Computed values

| formula | case | functional | remark | result |
|---|---|---|---|---|
| B diffusion along the coincidence interface of Rh(111) with TiN(001) | near-coincidence 16:11 cell, rotated through 4.3°, TiN layer under 2.4% and -0.8% in-plane strain | r²SCAN | this method missed its lab check; an idealized interface | Q along [$\bar{1}$01] (formation + migration) 2.01 eV; Q along [1$\bar{2}$1] (formation + migration) 2.01 eV; activation energy in the easiest direction minus the bulk value -0.16 eV; Q$_{gb}$,min − Q$_{bulk}$ + E$_{seg}$ -1.21 eV |
| Ti diffusion along the coincidence interface between Cu (111) and the Ta-terminated (0001) face of WC-type TaN | near-coincidence 4:3 cell, rotated through 30°, TaN layer under -0.6% and -0.6% in-plane strain | RPBE | the same calculation in r2SCAN missed its lab check; an idealized interface | Q along [$\bar{1}$01] (formation + migration) 1.10 eV; Q along [1$\bar{2}$1] (formation + migration) 1.10 eV; activation energy in the easiest direction minus the bulk value -0.52 eV; Q$_{gb}$,min − Q$_{bulk}$ + E$_{seg}$ -0.88 eV |
| Sn lattice diffusion in bcc Mo | - | GGA-PBEsol | the same calculation in r2SCAN missed its lab check | Q (formation + migration) 3.99 eV |
| As lattice diffusion in face-centred cubic Ir | - | GGA-PBEsol | the same calculation in r2SCAN missed its lab check | Q (formation + migration) 3.43 eV |
| Ru self-diffusion along the coincidence interface of Ru(0001) with N-terminated TiN(111) | matched at 16:13 surface cells, rotated by 13.9°, TiN strained by 0.3% and 0.3% | r²SCAN | this method missed its lab check; an idealized interface | Q along [2$\bar{1}$$\bar{1}$0] (formation + migration) 2.91 eV; Q along [01$\bar{1}$0] (formation + migration) 2.91 eV; activation energy in the easiest direction minus the bulk value -2.36 eV |
| P diffusion along the Σ3 (112)[1-10] symmetric tilt grain boundary in fcc Rh | - | r²SCAN | this method missed its lab check | Q along [1$\bar{1}$0] (formation + migration) 1.18 eV; Q along [11$\bar{1}$] (formation + migration) 2.55 eV; activation energy in the easiest direction minus the bulk value -0.89 eV; Q$_{gb}$,min − Q$_{bulk}$ + E$_{seg}$ -2.29 eV |
| N diffusion along the Σ3 (112)[1-10] symmetric tilt grain boundary in fcc Cu | - | RPBE | the same calculation in r2SCAN missed its lab check | Q along [1$\bar{1}$0] (formation + migration) 0.32 eV; activation energy in the easiest direction minus the bulk value -0.54 eV; Q$_{gb}$,min − Q$_{bulk}$ + E$_{seg}$ -0.83 eV |
| N diffusion along the coincidence interface of Mo(110) with N-terminated TiN(111) | near-coincidence 14:13 cell, rotated through 0.8°, TiN layer under 0.2% and -2.7% in-plane strain | RPBE | the same calculation in r2SCAN missed its lab check; an idealized interface | Q along [$\bar{1}$11] (formation + migration) 1.94 eV; Q along [1$\bar{1}$2] (formation + migration) 1.94 eV; activation energy in the easiest direction minus the bulk value 1.26 eV; Q$_{gb}$,min − Q$_{bulk}$ + E$_{seg}$ -0.34 eV |
| W diffusion along the coincident-site Cu(111)/Si$_3$N$_4$(0001) heterointerface (β-Si$_3$N$_4$) | near-coincidence 9:1 cell, rotated through 0°, Si$_3$N$_4$ layer under -0.3% and -0.3% in-plane strain | r²SCAN | this method missed its lab check; an idealized interface | Q along [$\bar{1}$01] (formation + migration) 2.03 eV; Q along [1$\bar{2}$1] (formation + migration) 2.03 eV |
| N diffusion along the Σ5 (310)[001] symmetric tilt grain boundary in bcc W | - | RPBE | the same calculation in r2SCAN missed its lab check | Q along [001] (formation + migration) 1.10 eV; Q along [1$\bar{3}$0] (formation + migration) 1.38 eV; activation energy in the easiest direction minus the bulk value 0.42 eV; Q$_{gb}$,min − Q$_{bulk}$ + E$_{seg}$ -1.85 eV |
| Co diffusion along the Σ7 (0001) twist grain boundary in hcp Ru | - | RPBE | the same calculation in r2SCAN missed its lab check | Q along [3$\bar{1}$$\bar{2}$0] (formation + migration) 3.25 eV; Q along [$\bar{1}$5$\bar{4}$0] (formation + migration) 3.25 eV; activation energy in the easiest direction minus the bulk value -1.33 eV; Q$_{gb}$,min − Q$_{bulk}$ + E$_{seg}$ -1.53 eV |